Simulation summary

zinc-blende boron nitride, C–vacancy defect pair (C(N)–v(N)), charge +1, spin 1/2, about Cs symmetry, nucleus: B with 3 N at 1.57 Å and 1 C at 1.62 Å, 5.28 Å from the atom with the most spin by hybrid DFT (HSE06) → quadrupole coupling eQVzz/h of ¹¹B -0.85 MHz, field-gradient asymmetry η 0.05, net spin on the atom (in its Voronoi cell) 0.016 electrons, net s spin on the atom (in its PAW sphere) 0.003 electrons, net p spin on the atom (in its PAW sphere) 0.010 electrons